First-principles data

h-BN-like Al0.67Sc0.33N with 16.7% Ga substitution on the cation sublattice, layers constrained to be planar, clamped to the wurtzite phase's (0001) plane at -2% biaxial strain, one quasi-random Al24Sc16Ga8N48 cell | GGA-PBEsol (remark: not checked against measurements) | lattice constant a 3.208 angstrom | lattice constant c 4.671 angstrom
solid Sc(C7H9O2)3 (C7H9O2 has SMILES CC(=O)C1=C([O-])CCC1), molecular crystal, space group P21/c, 4 formula units per primitive cell, hypothetical packing copied from the Al analogue | rev-vdW-DF2 | mass density 1.414 g cm⁻³ | unique-axis lattice constant 15.624 angstrom
amorphous mixed oxide of indium, gallium and zinc in the atomic proportions 1:1:2, In atom (with a share of the trapped electrons; neighbours O at 2.14, 2.27, 2.31 and 2.50 Å; nearest metal In at 2.93 Å; 2.01 Å from the defect) at an O vacancy (charge 0; the missing O was bonded to 2 In and 1 Ga; nearest metals In at 2.0 Å, In at 2.4 Å, Ga at 2.6 Å, Zn at 3.1 Å and In at 3.8 Å) | r²SCAN (remark: such values missed their lab check, which had only other elements; a learned potential made the glass) | quadrupole coupling constant C_Q of ¹¹⁵In -312 MHz | quadrupole asymmetry parameter η 0.21
Ti4P3 (#220), r2SCAN structure | r²SCAN | Fermi velocity averaged over the Fermi surface 3.07 ×10⁵ m/s
erbium-doped Hf0.5Zr0.5O2, monoclinic P21/c polymorph, 6.25% cation-site substitution, 1.56% of O sites vacant as compensation, stress-free, one quasi-random Hf15Zr15Er2O63 cell | DFT-LDA (remark: not checked against measurements) | ΔE relative to the polar Pca2_1 phase -33.7 meV per formula unit
aqueous conversion of [ZrCl(OH)(H2O)6]²⁺ (dodecahedral, singlet) to [ZrCl(OH)(H2O)4]²⁺ (octahedral, singlet), balanced by liquid water | PBE0-D3(BJ)/SMD//B3LYP-D4 with no outer waters (remark: not checked against measurements) | standard Gibbs energy change at 25 °C -2.3 kJ mol⁻¹
SiOCH, modeled as methylated amorphous SiO2 with 2.8 Si-CH3 and 1.4 OH per nm², reaction O-H* + GeCl4 → O-GeCl3* + HCl, 1.45 nm² cell | r²SCAN+rVV10 (remark: one patch of a glass that a learned potential made; the slab may have a lower form) | dTS(H–Cl) of the bond formed in the reaction 1.66 angstrom | dTS(Ge–O) of the bond formed in the reaction 1.87 angstrom | dTS(O–H) of the bond cleaved in the reaction 1.11 angstrom | dTS(Ge–Cl) of the bond cleaved in the reaction 2.66 angstrom | lower bound on the imaginary frequency of the transition state 203 cm⁻¹ | ZPE correction to the transition-state energy, relative to the separated reactants -0.06 eV
RuO(CH2CHCHCH2)* → Ru(CH2CHCHCH2)* + O* on Ru(10-11) | harmonic transition-state theory on optB88-vdW//rev-vdW-DF2 (remark: the same calculation in rev-vdW-DF2 missed its lab check on barriers) | log10 of the forward rate constant in s⁻¹ at 200 °C 10.1 | log10 of the forward rate constant in s⁻¹ at 300 °C 10.6 | log10 of the forward rate constant in s⁻¹ at 400 °C 11.0 | log10(k_rev/s⁻¹) at 300 °C, per site at unit coverages 8.2
hydroxylated anatase TiO2 (001) facet with 4.7 singly coordinated OH groups per nm², O atom (in ClMoO2; bonded to Mo, and to Ti of the surface) of the adsorbed product of the step O-H* + MoO2Cl2 → O-MoO2Cl* + HCl, coverage 0.78 per nm² | PBEsol ΔSCF on r²SCAN+rVV10 geometries (remark: not checked against measurements; the real surface's full reconstruction is left out; the product may have lower forms) | EB(O 1s) − EB(O 1s, O bonded to Mo in MoO2Cl2 gas) -2.23 eV
clean Ir(111), Mo atom (bonded to 2 O and 2 Cl, and to 2 Ir of the surface) of intact adsorbed MoO2Cl2, coverage 0.98 per nm² | PBEsol ΔSCF on r²SCAN+rVV10 geometries (remark: not checked against measurements; partly dissociated, with a bond stretched by over 18%; at best metastable, as a reacted form is lower; less sure for a transition metal in a compound) | chemical shift of the molybdenum 3d5/2 binding energy relative to Mo with 2 O and 2 Cl neighbours in MoO2Cl2 vapour, with the surface's pre-adsorption work function added -4.11 eV
isolated system of one neutral vanadium atom and one neutral hafnium atom, lowest electronic state found, relative to the separate atoms | scalar-relativistic MP2 (remark: not checked against measurements; lacks spin-orbit coupling, which matters here; less sure, as one determinant describes the pair poorly; far from CCSD(T), as second order isn't enough) | pair potential V(r) at r = 1.5 Å 3.208 eV | pair potential V(r) at r = 1.6 Å -1.239 eV
heavily doped SiGe (F-43m) with 0.926% substitution of Ge by Sb ([Sb] = 2.2×10²⁰ cm⁻³), ordered alloy, periodic array of neutral dopants, at the undoped r2SCAN lattice | r²SCAN (remark: not checked against measurements) | average linear lattice strain if the cell were allowed to relax 0.059 % | relative change in lattice parameter per unit dopant concentration 2.74 Å^3 | calculated strain-only band gap change ΔEg on doping 0.003 eV
a-In2O3, O atom (bonded to 4 In; 3.53 Å from the defect) at interstitial H (charge -1; as H on metal; nearest metals In at 1.9 Å, In at 2.0 Å, In at 2.9 Å, In at 3.0 Å and In at 3.2 Å) | r²SCAN (remark: such values missed their lab check; a learned potential made the glass; usually not the lowest form at this charge; the sign means little, as η is near 1) | C_Q(¹⁷O) 1.56 MHz | quadrupole asymmetry parameter η 0.92
ZrAl (Cmcm), Zr vacancy | PBEsol + transition-state theory with r²SCAN vibrations (remark: the same calculation in r2SCAN missed its lab check on diffusion in compounds; its lowest form is Al vacancy plus Al on Zr's site) | base-10 logarithm of the c-axis defect diffusivity in cm²/s at 300 °C -16.7
the gas-phase ligand exchange Rh(acac)3 + BH3 → RhH(acac)2 + BH2OC(CH3)(CHC(CH3)(O)), acac: acetylacetonate | transition-state theory with Eckart tunneling on r²SCAN-D4//ωB97X-D3(BJ) (remark: not checked against measurements; overstated, as the saddle lies below the reactants) | log₁₀ of the second-order rate constant (cm³ molecule⁻¹ s⁻¹) in the infinite-pressure limit at 100 °C -14.0 | log₁₀ of the second-order rate constant (cm³ molecule⁻¹ s⁻¹) in the infinite-pressure limit at 200 °C -13.9 | log₁₀ of the second-order rate constant (cm³ molecule⁻¹ s⁻¹) in the infinite-pressure limit at 300 °C -13.8 | log₁₀ of the second-order rate constant (cm³ molecule⁻¹ s⁻¹) in the infinite-pressure limit at 400 °C -13.6
polar orthorhombic ZrO2 (space group 29) with cation-site Ba at 3.12% and compensating O vacancies on 1.56% of the O sublattice, (111) film at 0% biaxial strain, one quasi-random Zr31BaO63 cell, uniform polarization reversal with the polar and spacer layers swapping roles | HSE06 on r²SCAN+rVV10 geometries (remark: not checked against measurements) | polarisation switching barrier 49.3 meV per formula unit
NH2 on H-terminated Si0.5Ge0.5(100)-(2×1), with one H per dimer atom, coverage 0.82 per nm², intact | r²SCAN+rVV10 (remark: not checked against measurements; one random arrangement of the alloy; a bond of the surface opens) | electronic adsorption energy ΔE_ads, exothermic negative -1.89 eV
alpha-divanadium carbide, r2SCAN structure, axes a < c < b | r²SCAN | G/A (ballistic) across (001) 0.418 ×10¹⁵ S/m² | G/A (ballistic) across (100) 0.410 ×10¹⁵ S/m² | G/A (ballistic) across (010) 0.311 ×10¹⁵ S/m² | G/A (ballistic) across (110) 0.379 ×10¹⁵ S/m² | G/A (ballistic) across (101) 0.418 ×10¹⁵ S/m² | G/A (ballistic) across (011) 0.372 ×10¹⁵ S/m²
bare β-Si3N4 (0001) surface, Al atom (bonded to 3 N of the surface) of reacted AlMe3 (split into Al (on N) and 3 × CH3 (on Si)), coverage 0.67 per nm² | r²SCAN on r²SCAN+rVV10 geometries (remark: the surface is metastable, as it has a lower form; other products may be lower) | Bader charge on Al in the ground state 2.36 e | final-state Bader charge of Al, including the core-hole charge 2.50 e | Bader electrons gained by the adsorbate upon core-hole creation (overestimates the charge transfer) 0.74
zinc oxide (ZnO), nitrogen-on-oxygen substitution (N_O), charge +1, spin 1, about C1 symmetry, nucleus: O with 4 Zn at 1.96 to 1.98 Å, 3.14 Å from the atom with the most spin | DD-PBE0 on HSE06 geometries (remark: this charge is never the stable one) | ¹⁷O isotropic hyperfine coupling constant -2.52 MHz | electron–nuclear dipolar coupling constant T for ¹⁷O (A∥ = A_iso + 2T) -3.13 MHz | nuclear quadrupole coupling constant of ¹⁷O -0.51 MHz | atomic spin population (Voronoi partitioning) 0.032 electrons
a-Al2O3 with a surface OH coverage of 7.2 per nm², reaction [C6H6N]* + Ru(tmm)(CO)3 → [C6H6N]Ru(tmm)(CO)2* + CO (Ru(tmm)(CO)3 = tricarbonyl(trimethylenemethane)ruthenium) at a full inhibitor layer of aniline (bound by aniline + OH* → C6H6N* + H2O; 4.5 per nm²), less one molecule per cell,, 1.11 nm² cell, gas at 10 Pa | transition-state theory on rev-vdW-DF2//r²SCAN+rVV10 (remark: not checked against measurements; an unconfirmed saddle; one patch of a glass that a learned potential made; the slab has a lower form; with estimated vibrations) | Arrhenius activation energy Ea with the adsorbed state as initial state, T = 250 °C 1.71 eV | log10 of the first-order rate constant for reaction of the adsorbed species, in s⁻¹, at 250 °C -4.5 | log10(k_rev/s⁻¹) at 250 °C 10.5 | log10 γ (γ = reaction probability per collision) at 250 °C -19.0
InGaZnO4 (R3m) with Sn on 25% of the In sites (3.1×10²¹ cm⁻³), crystal with Ga and Zn in separate layers, periodic array of neutral dopants, at the undoped r2SCAN lattice, no spin-orbit coupling | LAK on r²SCAN geometries (remark: not checked against measurements) | Fermi level relative to the conduction band minimum of the undoped host at the same electron concentration with a jellium background 1.961 eV
180° domain wall on the (10-10) plane in wurtzite SiC, the zigzag inversion boundary IDB*, at -4% biaxial strain across the polar axis | r²SCAN+rVV10 (remark: this method missed its lab check) | dilation across the domain wall 1 pm
F⁻-induced Ge–Si bond scission in the SiGe model cluster GeF3-SiH3 in water, 3 further explicit waters, etchant at 1 mol/L, an alternative to the lowest path found, associative path | DLPNO-CCSD(T)/CBS//B3LYP-D4 plus ωB97M-V/SMD solvation (remark: this method missed its lab check; rough, as a constrained structure stands in for a saddle; ωB97M-V's barriers for Ge and SiGe are far above those from measured etch rates) | Gibbs free energy barrier at 25 °C (largest rise from the reactants or any preceding minimum) 183.5 kJ mol⁻¹
Si(100)-(2×1), with one H on each dimer atom, C atom (in C5H6F3O2; bonded to 3 H and C) of reacted trifluoroacetylacetone (enol) (turned into C5H6F3O2 (with H from the slab, on Si)), coverage 0.85 per nm² | HSE06 ΔSCF on r²SCAN+rVV10 geometries (remark: its lab check passed, but had no case like this; other products may be lower) | BE(C 1s) relative to E_vac of the surface prior to adsorption (single-line experimental calibration) 289.98 eV
second intermediate in the aqueous cleavage of the Si-N bond of Si(NH2)2F-NHSiH3 (a cluster model of silicon nitride) by F⁻ with NH4⁺, 3 further explicit waters, etchant at 1 mol/L, its parts already together, associative path; at this point: adduct | ωB97M-V/SMD//B3LYP-D4 | Wiberg bond index of the Si–N bond to the leaving group 0.52 | IAO-derived charge of the silicon center 1.84 e | IAO-derived partial atomic charge on the N being displaced -0.97 e
the reaction SiBr3CH3* → SiBr3* + CH3* on Si-terminated C49-TiSi2(021) (axes a < c < b) | rev-vdW-DF2 (remark: not checked against measurements) | reaction energy E_rxn, non-interacting separate adsorbates -0.79 eV
AlB2-type niobium diboride, r2SCAN structure | PBEsol + Boltzmann transport with a constant mean free path (remark: the same calculation in r2SCAN missed its lab check) | apparent carrier concentration from the magnitude of the mean Hall coefficient at 295 K 5.13 ×10²² cm⁻³ | 295 K Hall mobility per nm of MFP 2.02 cm²/Vs
F out-diffusion at the Mo(110) surface, the most weakly bound atom of an adsorbed layer of 5.3 F atoms/nm² (3 per cell), with the others left on the surface, from its most stable site 2.15 to 4.3 Å deep to that on the surface | r²SCAN+rVV10 on rescaled rev-vdW-DF2 geometries (remark: not checked against measurements; the saddle leads to a state with another adatom moved) | overall barrier height excluding zero-point energy 0.76 eV
Al3Y (P63/mmc), Al on Y's site | RPBE + dilute-defect thermodynamics (remark: not checked against measurements) | Arrhenius formation energy at 300 °C at exact stoichiometry 1.44 eV | effective formation energy at 300 °C with 0.2 at.% excess Al 0.00 eV | effective formation energy at 300 °C with 0.2 at.% excess Y 4.03 eV
germanium (Ge) (#227), in tension along [211], other stresses relaxed | r²SCAN | smallest Christoffel matrix eigenvalue ρv² over all directions at 17.5% tensile strain 12.3 GPa
gaseous Co(acac)⁻, quartet, anion of: (acetylacetonato)cobalt | ωB97X-D3(BJ) | zero-point energy EZP 3.040 eV